With r2SCAN+rVV10, we obtain for cubic YSe(100) on a hexagonal BeO(11-20) substrate a shortest interatomic distance across the interface of 2.88 Å and a dipole-induced potential shift at the interface of 0.312 eV.

With r2SCAN, we obtain for CrTiC2(10-12) surface (P63/mmc, hexagonal) a surface energy per unit area of 2.38 J m-2.

With r2SCAN+rVV10, we obtain for hexagonal MoSe2(0001) on a cubic SnTe(111) substrate an ideal work of separation (W_sep) of 0.289 J m-2, a shortest interatomic distance across the interface of 3.19 Å and a dipole-induced potential shift at the interface of 0.239 eV.

Calculations on a film of tetragonal XeF2(101) on tetragonal BaTiO3(100) with r2SCAN+rVV10 with HSE06 band edges yield a valence band offset ΔEv (positive if lower in BaTiO3) of -1.92 eV and a conduction band offset ΔEc (positive if lower in BaTiO3) of -1.32 eV.

With r2SCAN+rVV10 with HSE06 band edges, we obtain for tetragonal MnIr(112)/α-BaCu2S2(100) (remark: this method failed a lab check: a barrier's change between two metals on one substrate) an n-SBH of 1.17 eV and a p-SBH of 0.861 eV.

Calculations on PtFe4 (I4/m, tetragonal) with r2SCAN yield a maximum local magnetic moment of 2.96 μ_B, a magnetic polarization J of 2.20 T, an absolute spin polarisation at the Fermi level of 54 % and a lowest energy among non-FM spin configurations, referenced to FM of 128 meV per magnetic atom.

With r2SCAN+rVV10, we obtain for 1L ZrS3 in contact with In(001) a Wad (unrelaxed) of 0.387 J m-2, an interface distance d of 3.24 Å, a WF of the contact of 4.02 eV and a vacuum-level shift ΔE_vac upon sheet adsorption of 0.720 eV.

Calculations on Fm-3m Rh(100) on Fm-3m KH(100) with r2SCAN+rVV10 with HSE06 band edges (remark: this method failed a lab check: a barrier's change between two metals on one substrate) yield an n-SBH of 0.331 eV and a p-SBH of 4.18 eV.